First-principles data

GdAl3 (Pm-3m), (111) surface by r²SCAN → surface energy 1.31 J/m^2
IPS2Zn4 (101) (I-4, no. 82) by r²SCAN → surface energy 0.54 J/m^2
BeGaMg (112) (Pnma, no. 62) by r²SCAN → surface energy 1.03 J/m^2
NiCu2Au5 (Pbam), (110) surface, no spin by r²SCAN → surface energy 1.23 J/m^2
CaNd3O12Ru4 (010) (Pm, no. 6) by r²SCAN → surface energy 1.52 J/m^2
In3Mg4S16Sc5 (10-11) (R-3m, no. 166) by r²SCAN+rVV10 → surface energy 0.86 J/m^2
Lu4TaC4 (C2/m), (11-2) surface by r²SCAN → surface energy 1.20 J/m^2
Al2GeN4Zn (110) (Pmn2_1, no. 31) by r²SCAN → surface energy 2.03 J/m^2
indium monoxide (213) (I4/mmm, no. 139) by r²SCAN → surface energy 0.88 J/m^2
BiSe6Sn5 (100) (P-1, no. 2) by rev-vdW-DF2 → surface energy 0.26 J/m^2
ScTiAl4 (F-43m), (311) surface by r²SCAN → surface energy 1.50 J/m^2
Sr2Sc5O9 (C2/m), (001) surface by r²SCAN → surface energy 1.25 J/m^2
AgAsO3 (Fd-3m), (110) surface by r²SCAN → surface energy 0.77 J/m^2
Sr2Zr5N8 (C2/m), (111) surface by r²SCAN → surface energy 1.13 J/m^2
Sc4ZrN5 (I4/m), (001) surface by r²SCAN+rVV10 → surface energy 1.68 J/m^2
CuSi3Sr3Zn2 (302) (Cmcm, no. 63) by LDA → surface energy 1.06 J/m^2
calcium metaborate (100) (I-4, no. 82) by r²SCAN → surface energy 0.63 J/m^2
AgSe (Cmcm), (130) surface by r²SCAN → surface energy 0.28 J/m^2
ordered CuIn0.75Ga1.25 (301) (P4/mbm, no. 127) by PBEsol → surface energy 0.46 J/m^2
Na6BiTaO8 (P2), (010) surface by r²SCAN (remark: may be polar) → surface energy 0.72 J/m^2
MnMoN2 (10-13) (P6_3/mmc, no. 194) by r²SCAN (remark: perhaps lowered by a distortion) → surface energy 2.19 J/m^2
AcNi2As2 (Pnma), (101) surface, no spin by r²SCAN → surface energy 1.06 J/m^2
Mg7Mo16O56Ru (001) (P1, no. 1) by r²SCAN → surface energy 0.24 J/m^2
N7Ta6W (10-10) (P-6, no. 174) by r²SCAN → surface energy 2.90 J/m^2
N6W5 (10-12) (P6_3/mcm, no. 193) by r²SCAN+rVV10 → surface energy 3.17 J/m^2
Ni2PtSi6 (C2/c), (010) surface, no spin by r²SCAN → surface energy 1.01 J/m^2
CaCu4Y4Zn (120) (P4/m, no. 83) by r²SCAN → surface energy 1.16 J/m^2
GaMg2Ni3 (0001) (R-3m, no. 166), treated as non-magnetic by r²SCAN → surface energy 1.72 J/m^2
KBa4GaAs2Te3 (P21/c), (11-1) surface by r²SCAN+rVV10 → surface energy 0.49 J/m^2
HfPV (001) (Pnma, no. 62) by r²SCAN → surface energy 2.45 J/m^2
Co2Ir3 (P63/mmc), (0001) surface by r²SCAN → surface energy 1.85 J/m^2
AsPa (100) (Fm-3m, no. 225) by r²SCAN → surface energy 1.11 J/m^2